First-principles data

Calculations on B1 Lu1 Pt3 in P4mm with DFT (r2SCAN) yield an average volume per atom of 15.5 Å³/atom.
Calculations on interstitial Cu in Zn3N2 in Ia-3 with DFT (r2SCAN) (remark: may include the filling of a band, with the framework broken) yield an E<sub>b</sub> of one added Cu atom of -2.24 eV.
With DFT (r2SCAN), we obtain for the (111) surface of PbGe7 in P-43m an E<sub>surf</sub> of 0.94 J/m2.
Calculations on Ca2TcN3 in C2/c with DFT (r2SCAN) yield an elongation of the equilibrium crystal shape of 1.19, an ECS flatness of 1.32, a fractional area of the dominant set of symmetry-equivalent faces on the Wulff polyhedron of 20 %, a surface energy weighted by Wulff facet area fractions of 0.909 J/m2, an energy of formation for a particle 5 nanometres in size of -0.784 eV/atom and a Wulff crystal sphericity of 0.90.
Calculations on wurtzite magnesium sulfide with DD-RSH-CAM yield a computed DD-RSH-CAM minimum direct gap minus fundamental gap of 0.00 eV.
With DFT (r2SCAN), we obtain for Pt2 Te1 in Pnma an average volume per atom of 20.1 Å³/atom.
Calculations on the (010) face of gallium niobate (GaNbO<sub>4</sub>) in C2/m with DFT (r2SCAN) yield an E<sub>surf</sub> of 0.90 J/m2.
Calculations on Cd1 P1 Pd5 in P4/mmm with DFT (r2SCAN) yield a density of 10.34 g/cm³, an E<sub>hull</sub> (compound itself excluded from the hull) of -32 meV/atom, an E<sub>coh</sub> per atom of 4.05 eV/atom and an electronic density of states at the Fermi level N(E<sub>F</sub>) of 0.30 per eV per atom.
Calculations on Os1 Rh1 Sc2 in Fm-3m with r²SCAN+rVV10 yield a heat of formation of -0.73 eV/atom.
With DFT (r2SCAN), we obtain for the (11-26) face of Ge4 Ni6 Sc1 in R-3m an E<sub>surf</sub> of 1.37 J/m2.
Calculations on the (20-1) face of Cs1 I4 Sb1 in C2/c with r²SCAN+rVV10 yield an E<sub>surf</sub> of 0.19 J/m2.
With r²SCAN0, we obtain for Be1 Hf4 O32 Sr23 in Cm a density of 5.27 g/cm³ and an E<sub>hull</sub> (compound itself excluded from the hull) of 56 meV/atom.